We ran Boltzmann equation in r2SCAN+U on CuV2O6 (copper metavanadate) (P-1) (remark: without scattering by spins) and found that its lattice thermal conductivity anisotropy κ_max/κ_min at 300 K (r2SCAN+U, BTE) is 2.87, its lattice thermal conductivity along the least conductive direction at 300 K (BTE, r2SCAN+U) is 2.73 W/mK and its isotropically averaged lattice contribution to the thermal conductivity at 300 K (DFT+U, r2SCAN functional) is 5.25 W/mK.

When NiHfF6 (R-3) is calculated with Boltzmann equation in r2SCAN+U (remark: without scattering by spins), the lattice thermal conductivity anisotropy κ_max/κ_min at 300 K (r2SCAN+U, BTE) is 1.44, the lattice thermal conductivity along the least conductive direction at 300 K (BTE, r2SCAN+U) is 3.95 W/mK, the r2SCAN+U BTE lattice thermal conductivity κ_lat at 300 K, averaged over x, y and z is 4.53 W/mK and the average lattice thermal conductivity at 300 K for a grain size of 20 nm (r2SCAN+U) is 2.7 W/mK.